Simulation summary

pristine W(110), reaction [C5H14NSi]* + Mo(MeCp)(CO)2(NO) → MeCp* + [C5H14NSi]Mo(CO)2(NO)* (Mo(MeCp)(CO)2(NO) = dicarbonyl(methylcyclopentadienyl)(nitrosyl)molybdenum) at a full inhibitor layer of (dimethylamino)trimethylsilane (bound by SiMe3(NMe2) → SiC5H14N* + ½ H2; 2.0 per nm²), 1.48 nm² slab cell, gas phase at 10 Pa | transition-state theory on optB88-vdW//r²SCAN+rVV10 (remark: not checked against measurements; from a constrained structure, not a true saddle; the final products' energy is unknown; with estimated vibrations) | log₁₀ of the net reaction rate per surface site (s⁻¹) at 150 °C, side reactions ignored: -38.3 | log₁₀ of the net reaction rate per surface site (s⁻¹) at 250 °C, side reactions ignored: -31.9 | log₁₀ of the net reaction rate per surface site (s⁻¹) at 350 °C, side reactions ignored: -27.6
amorphous SiO2 with 4.1 OH per nm², reaction C4H12NSi* + H2 → C4H13NSi + H* at a full inhibitor layer of bis(dimethylamino)dimethylsilane (bound by SiMe2(NMe2)2 + H* → SiC4H12N* + C2H7N; 2.1 per nm²), 1.45 nm² cell, gas at 10 Pa | transition-state theory on rev-vdW-DF2//r²SCAN+rVV10 (remark: r2SCAN+rVV10 missed its lab check on layers' densities and losses; one patch of a glass that a learned potential made; the loss may only thin the layer; the slab has a lower form) | log₁₀ of the net reaction rate per surface site (s⁻¹) at 150 °C, side reactions ignored: -26.2 | log₁₀ of the net reaction rate per surface site (s⁻¹) at 250 °C, side reactions ignored: -20.7 | log₁₀ of the net reaction rate per surface site (s⁻¹) at 350 °C, side reactions ignored: -16.9 | log₁₀ of the net reaction rate per surface site (s⁻¹) at 450 °C, side reactions ignored: -14.2
amorphous TiO₂ with 4.1 OH/nm², reaction [C4H9S]* + MoCl5 → Cl* + [C4H9S]MoCl4 at a full inhibitor layer of butanethiol (bound by BuSH + OH* → C4H9S* + H2O; 2.7 per nm²), less one molecule per cell,, 1.46 nm² slab cell, gas phase at 10 Pa | transition-state theory on r²SCAN+rVV10 (remark: not checked against measurements; from a constrained structure, not a true saddle; in the adsorbed product the ligand only bridges to the surface; one patch of a glass that a learned potential made; the products lie above the transition state; the separated products may be too high; with estimated vibrations) | log₁₀ of the net reaction rate per surface site (s⁻¹) at 250 °C, side reactions ignored: 4.1 | log₁₀ of the net reaction rate per surface site (s⁻¹) at 400 °C, side reactions ignored: 4.1 | log₁₀ of the net reaction rate per surface site (s⁻¹) at 550 °C, side reactions ignored: 4.0
a-Al₂O₃ (F coverage: 7.2 nm⁻²), reaction Ru(tmm)(CO)3 → Ru(tmm)(CO)2* + CO (Ru(tmm)(CO)3 = tricarbonyl(trimethylenemethane)ruthenium), 1.11 nm² slab cell, gas phase at 10 Pa | transition-state theory on r²SCAN+rVV10 (remark: this method missed its lab check on sticking probabilities; one patch of a glass that a learned potential made; the slab has a lower form) | log₁₀ of the net reaction rate per surface site (s⁻¹) at 150 °C, side reactions ignored: -7.5 | log₁₀ of the net reaction rate per surface site (s⁻¹) at 250 °C, side reactions ignored: -6.3 | log₁₀ of the net reaction rate per surface site (s⁻¹) at 350 °C, side reactions ignored: -5.4 | log₁₀ of the net reaction rate per surface site (s⁻¹) at 450 °C, side reactions ignored: -4.7
pristine Ru(0001), reaction [C2H5O]* + Ru(tmm)(CO)3 → [C2H5O]Ru(tmm)(CO)2* + CO (Ru(tmm)(CO)3 = tricarbonyl(trimethylenemethane)ruthenium) at a full inhibitor layer of ethanol (bound by EtOH → C2H5O* + ½ H2; 5.7 per nm²), 1.57 nm² slab cell, gas phase at 10 Pa | transition-state theory on optB88-vdW//r²SCAN+rVV10 (remark: not checked against measurements; from a constrained structure, not a true saddle; the final products' energy is unknown; with estimated vibrations) | log₁₀ of the net reaction rate per surface site (s⁻¹) at 150 °C, side reactions ignored: -39.8 | log₁₀ of the net reaction rate per surface site (s⁻¹) at 250 °C, side reactions ignored: -32.4 | log₁₀ of the net reaction rate per surface site (s⁻¹) at 350 °C, side reactions ignored: -27.4
pristine Cu(111), reaction RuCp2 → C10H9Ru* + H* (by C-H scission; RuCp2 = bis(cyclopentadienyl)ruthenium) at a full inhibitor layer of butylphosphonic acid (bound by BuPO3H2 → PC4H10O3* + ½ H2; 5.4 per nm²), less one molecule per cell,, 1.48 nm² slab cell, gas phase at 10 Pa | transition-state theory on rev-vdW-DF2//r²SCAN+rVV10 (remark: not checked against measurements; a higher saddle may lie on the way; an unconfirmed saddle; assumes that the H is carried off; the inhibitors move aside, over an unknown barrier; the reference layer relaxed to a lower form; with estimated vibrations) | log₁₀ of the net reaction rate per surface site (s⁻¹) at 150 °C, side reactions ignored: -41.4 | log₁₀ of the net reaction rate per surface site (s⁻¹) at 250 °C, side reactions ignored: -33.5 | log₁₀ of the net reaction rate per surface site (s⁻¹) at 350 °C, side reactions ignored: -28.0
bare Mo(110), reaction BuPO3H2 → C4H10O3P* + H* (by C-H scission; BuPO3H2 = butylphosphonic acid), 1.12 nm² cell, gas at 10 Pa | transition-state theory on optB88-vdW//r²SCAN+rVV10 (remark: r2SCAN+rVV10 missed its lab check on sticking probabilities; assumes that the H is carried off; with estimated vibrations) | log₁₀ of the net reaction rate per surface site (s⁻¹) at 150 °C, side reactions ignored: 4.0 | log₁₀ of the net reaction rate per surface site (s⁻¹) at 250 °C, side reactions ignored: 4.3 | log₁₀ of the net reaction rate per surface site (s⁻¹) at 350 °C, side reactions ignored: 4.3 | log₁₀ of the net reaction rate per surface site (s⁻¹) at 450 °C, side reactions ignored: 4.2
amorphous Si3N4 with 4.3 NH2 and 4.3 NH per nm², reaction N-H* + Ru(tmm)(CO)3 → N-Ru(CO)3(tmm·H)* (Ru(tmm)(CO)3 = tricarbonyl(trimethylenemethane)ruthenium) at a full inhibitor layer of trichloro(propyl)silane (bound by Si(nPr)Cl3 + H* → SiC3H7Cl2* + HCl; 2.6 per nm²), less one molecule per cell,, 1.16 nm² cell, gas at 10 Pa | transition-state theory on r²SCAN+rVV10 (remark: not checked against measurements; from a constrained structure, not a true saddle; its edge-sharing tetrahedra may be unusually reactive; one patch of a glass that a learned potential made; the product can fall back, so it assumes a further step that takes 1 s; the slab has a lower form; the true top may be higher; with estimated vibrations) | log₁₀ of the net reaction rate per surface site (s⁻¹) at 150 °C, side reactions ignored: -22.5 | log₁₀ of the net reaction rate per surface site (s⁻¹) at 250 °C, side reactions ignored: -20.8 | log₁₀ of the net reaction rate per surface site (s⁻¹) at 350 °C, side reactions ignored: -19.6
clean (100)-oriented TiN surface, reaction MoO2Cl2 → MoO2Cl* + Cl* at a full inhibitor layer of butyltrihydroxysilane (bound by Si(nBu)(OH)3 → SiC4H11O3* + ½ H2; 5.6 per nm²), less one molecule per cell,, 1.78 nm² slab cell, gas phase at 10 Pa | transition-state theory on optB88-vdW//r²SCAN+rVV10 (remark: not checked against measurements; from a constrained structure, not a true saddle; the product can fall back, so it assumes a further step that takes 1 s; with estimated vibrations) | log₁₀ of the net reaction rate per surface site (s⁻¹) at 250 °C, side reactions ignored: -10.4 | log₁₀ of the net reaction rate per surface site (s⁻¹) at 400 °C, side reactions ignored: -11.2 | log₁₀ of the net reaction rate per surface site (s⁻¹) at 550 °C, side reactions ignored: -11.7
amorphous HfO₂ with 6.7 OH/nm², reaction HCOOH → O2CH* + H* (by O-H scission), 1.19 nm² slab cell, gas phase at 10 Pa | transition-state theory on optB88-vdW//r²SCAN+rVV10 (remark: r2SCAN+rVV10 missed its lab check on sticking probabilities; one patch of a glass that a learned potential made; other bonds change too; the product can fall back, so it assumes a further step that takes 1 s; the saddle may be that of another motion; with estimated vibrations) | log₁₀ of the net reaction rate per surface site (s⁻¹) at 150 °C, side reactions ignored: 2.3 | log₁₀ of the net reaction rate per surface site (s⁻¹) at 250 °C, side reactions ignored: -0.1 | log₁₀ of the net reaction rate per surface site (s⁻¹) at 350 °C, side reactions ignored: -2.3 | log₁₀ of the net reaction rate per surface site (s⁻¹) at 450 °C, side reactions ignored: -3.8
amorphous WO3 with 4.1 OH per nm² (a model of tungsten's native oxide), reaction O-H* + MoCp2H2 → O-MoH2(C5H5)* + CpH (MoCp2H2 = bis(cyclopentadienyl)dihydridomolybdenum), 1.46 nm² cell, gas at 10 Pa | transition-state theory on optB88-vdW//r²SCAN+rVV10 (remark: r2SCAN+rVV10 missed its lab check on sticking probabilities; one patch of a glass that a learned potential made) | log₁₀ of the net reaction rate per surface site (s⁻¹) at 150 °C, side reactions ignored: -2.1 | log₁₀ of the net reaction rate per surface site (s⁻¹) at 250 °C, side reactions ignored: 1.2 | log₁₀ of the net reaction rate per surface site (s⁻¹) at 350 °C, side reactions ignored: 1.7 | log₁₀ of the net reaction rate per surface site (s⁻¹) at 450 °C, side reactions ignored: 1.9